crystal & system & functional & remark & result \\
\hline
surface reaction cyclo[CCH$_{2}$CHCHCCH$_{2}$CHCH](ads) → cyclo[CCH$_{2}$CHCHCCHCHCH](ads) + H(ads) on Rh(100) & - & RPBE//rev-vdW-DF2 & not checked against measurements & energy change of the surface reaction, each species adsorbed on its own -0.03 eV \\
CHC* → C2* + H* on Al/Cu-terminated θ-CuAl$_{2}$(101) & - & r2SCAN+rVV10//rev-vdW-DF2 & not checked against measurements; the surface itself rearranges & energy change of the surface reaction, each species adsorbed on its own 0.44 eV \\
the reaction H2O* + O* → 2 OH* on Ir(111) precovered with 9.7 O per nm² & 1.03 nm² cell & optB88-vdW//rev-vdW-DF2 & not checked against measurements; the layer rearranges into a higher form than its reference, and a lower one may exist; the search may have missed a lower arrangement of the layer & energy change of the surface reaction, each species adsorbed on its own 0.08 eV \\
reaction SiH$_{2}$Cl$_{2}$* → SiHCl$_{2}$* + H* on Si-terminated CoSi$_{2}$(111) precovered with 0.7 iPr-dad per nm² & 1.49 nm² cell, iPr-dad: 1,4-diisopropyl-1,4-diazabutadiene & rev-vdW-DF2 & not checked against measurements & energy change of the surface reaction, each species adsorbed on its own -1.17 eV \\
the reaction H2O* + Cl* → HCl* + OH* on Mo(110) precovered with 5.3 Cl per nm² & 1.12 nm² cell & r2SCAN+rVV10//rev-vdW-DF2 & not checked against measurements; the layer rearranges into a higher form than its reference, and a lower one may exist; an adsorbed state may be short-lived & energy change of the surface reaction, each species adsorbed on its own 0.89 eV \\
otherwise clean 2×1-reconstructed Si(001) with one P atom at the closest like top site that shares no bond with the site & reaction SiH2Cl* → SiH2* + Cl* (decomposition of an adsorbed fragment; the group's Cl moves to a surface Si atom that is three or more bonds from its site, and its Si atom bonds to a surface Si atom that is two bonds from its site) at the two atoms of one dimer (Si-SiH2Cl and Si-Cl), surface supercell of 2.36 nm² & HSE06-D3(BJ)//r2SCAN+rVV10 & not checked against measurements; a state with two lone dangling bonds may have a lower, spin-polarized form; its electronic state is in doubt; the reference surface relaxed to a lower form & reaction energy -0.47 eV \\
hydroxylated β-Ga2O3(010), with 5.8 terminal OH and 5.8 bridging OH per nm² & reaction O-H* + Ga(NMe2)3 → O-Ga(NMe2)2* + HNMe2 (first ligand exchange), 1.37 nm² cell & ωB97M-V//r2SCAN+rVV10 & not checked against measurements; a surface atom is also pulled from its site; other bonds change too & energy change on going from the separated reactants to the separated products -1.74 eV; energy required to desorb the gaseous product 0.17 eV \\
clean (110) surface of IrO$_{2}$ & etch step SF6(g) → 3 F (each on 1 Ir) + SF3 (on 1 O) (SF6 breaking its S-F bond), cell area 1.20 nm² & rev-vdW-DF2//r2SCAN+rVV10 & not checked against measurements; a structure isn't fully relaxed; its electronic state is in doubt & reaction energy ΔE$_{r}$ from the isolated reactants to the product -4.14 eV \\
reaction Hf(CH3O)(MeCp)2(NH)* → Hf(CH3OH)(MeCp)2N* on Hf/N-terminated HfN(100) & - & rev-vdW-DF2 & this method puts whole depositions too far uphill & energy change of the surface reaction, each species adsorbed on its own 1.83 eV \\
hydroxylated MgO(111) at a bridging OH density of 13.1 nm⁻² & reaction O-Mg(C5H5)* + O3 → O-Mg(C5H5O3)* (oxidant's insertion; following O-H* + MgCp2 → O-Mg(C5H5)* + CpH; the grafted Mg is bonded to one O and two OH of the surface), surface supercell of 0.91 nm² & r2SCAN+rVV10 & not checked against measurements & overall reaction energy, from the separated reactants to the product -1.23 eV \\
SiICH$_{3}$* decomposition to CH$_{3}$* and SiI* over the Si-terminated (210) facet of HfSi (lattice parameters ordered b < c < a) & - & RPBE//rev-vdW-DF2 & not checked against measurements & energy change of the surface reaction, each species adsorbed on its own 0.98 eV \\
Pt(111) with 3.7×10¹⁴ F/cm² on its terrace & etch step *PtF5 + *F → PtF6(g) (the Pt is an adatom, and takes F from the terrace), cell area 1.07 nm² & RPBE//r2SCAN+rVV10 & not checked against measurements & ΔE$_{rxn}$ with the product adsorbed in its lowest-energy form found -0.47 eV \\
the reaction SiH3Cl* → SiH2Cl* + H* on Ni/Si-terminated NiSi(111) precovered with 1.9 acac per nm² & 1.54 nm² cell, acac: acetylacetonate & rev-vdW-DF2 & not checked against measurements & energy change of the surface reaction, each species adsorbed on its own -0.92 eV \\
elementary step WOCl$_{4}$* → WOCl$_{3}$* + Cl* on the Si termination of tetragonal WSi$_{2}$(112) at 12.1 nm⁻² O precoverage & A = 1.24 nm² & RPBE//rev-vdW-DF2 & this method puts whole depositions too far uphill; the surface itself rearranges; it may split as it lands; the layer rearranges into a higher form than its reference, and a lower one may exist; an adsorbed state may be short-lived; may include a further rebuilding of the surface & energy change of the surface reaction, each species adsorbed on its own 1.43 eV \\
the reaction Zr(cyclo[C(CH2)CHCHCHCH])(MeCp)* → Zr(MeCp)* + cyclo[C(CH2)CHCHCHCH]* on Al-terminated D023-ZrAl3(110) & - & r2SCAN+rVV10//rev-vdW-DF2 & this method puts whole depositions too far uphill & energy change of the surface reaction, each species adsorbed on its own -0.55 eV \\
otherwise H-covered Ge(001)-2×1 & reaction CH3* + H* → CH4(g) (recombinative desorption) at the two atoms of one dimer (Ge-CH3 and Sn-H), 2.56 nm² cell & rev-vdW-DF2//r2SCAN+rVV10 & not checked against measurements; the surface rearranged as it relaxed & ΔE to the non-interacting products (reaction energy) 0.30 eV; reaction energy, final state = products on the surface before desorption 0.14 eV; energy required to desorb the gaseous product 0.16 eV \\
reaction Al(CH3CH(CH2)CH3)2(acac)* → Al(CH3CH(CH2)CH3)2* + acac* on Al-terminated NiAl(100) & acac: acetylacetonate & rev-vdW-DF2 & this method puts whole depositions too far uphill & energy change of the surface reaction, each species adsorbed on its own 0.18 eV \\
otherwise H-covered Ge(110) & reaction GeCl3* + H* → GeCl2* + HCl(g) (elimination from an adsorbed fragment; the group's Cl leaves with the other site's H) at two bonded surface atoms (Ge-GeCl3 and Ge-H), 1.36 nm² cell & HSE06-D3(BJ)//r2SCAN+rVV10 & not checked against measurements & ΔE to the non-interacting products (reaction energy) 2.20 eV; reaction energy, final state = products on the surface before desorption 1.90 eV; energy required to desorb the gaseous product 0.30 eV \\
Si0.5Ge0.5(100)-(2×1), with one Cl on each dimer atom & etch step (*Si)SiCl3 + *Ge-Cl → *Si-*Ge + SiCl4(g), where the two that stay were already bonded before the step (SiCl4 leaving, with a neighbour's Cl; once the site has reacted with 2 Cl2), at the Si that starts bonded to Cl at 2.05, Cl at 2.05, Cl at 2.06 and Si at 2.46 Å, whose 2.46 Å bond breaks, 1.22 nm² cell & HSE06-D3(BJ)//r2SCAN+rVV10 with a ωB97M-V cluster correction & r2SCAN+rVV10 missed its lab check on desorption; includes the strain of a crowded layer; may include the relief of strain in an etched pit; one random arrangement of the alloy & net energy change of the reaction ending in isolated products -0.84 eV \\
clean Ti(0001) & reaction ZnEt2 → ZnEt* + Et* (dissociative adsorption), surface supercell of 1.19 nm² & RPBE//r2SCAN+rVV10 & not checked against measurements; its electronic state is in doubt; r2SCAN+rVV10's magnetism here may be an artefact & overall reaction energy, from the separated reactants to the product -1.37 eV; ΔE$_{rxn}$ from the separated reactants to the product, at the most favourable site found -1.85 eV \\
the reaction SiClI* → SiI* + Cl* on Si/Ti-terminated Ti5Si3(0001) & - & RPBE//rev-vdW-DF2 & not checked against measurements; the program warned about an electronic state & energy change of the surface reaction, each species adsorbed on its own -0.78 eV \\
reaction SiH2I2* → SiH2I* + I* on Si-terminated IrSi(011) (axes b < a < c) precovered with 2.5 CH2CHCH2 per nm² & A = 1.57 nm² & optB88-vdW//rev-vdW-DF2 & not checked against measurements; it may split as it lands & energy change of the surface reaction, each species adsorbed on its own -1.85 eV \\
a-SiBCN (8 at.% H, Si$_{28}$B$_{24}$N$_{54}$C$_{8}$H$_{10}$ supercell) & reaction Si-C + CH3OH → Si-OCH3 + H-C of one molecule with one Si-C bond, one 1.82 Å bond picked for low TS energy, with 3 N and 1 C on the attacked Si and 1 B and 2 Si on the leaving C, whose other bonds make 106° and 133° with the reacting bond & r2SCAN on r2SCAN+rVV10 geometries & the same calculation in r2SCAN+rVV10 missed its lab check on reaction energies; the glass is a bond-switching model; other bonds change too; this glass's gap and easiest reactions may be those of defects; the attacked bond doesn't fully break; counted from a lower form of the glass & reaction energy relative to the gas-phase molecule and the pristine glass (negative = exothermic) -0.54 eV \\
the reaction AlH(CH3)2* → AlH(CH3)* + CH3* on Al-terminated RuAl(100) precovered with 11.2 CO per nm² & 1.07 nm² cell & RPBE//rev-vdW-DF2 & this method puts whole depositions too far uphill; an adsorbed state may be short-lived; the layer rearranges into a higher form than its reference, and a lower one may exist & energy change of the surface reaction, each species adsorbed on its own 2.38 eV \\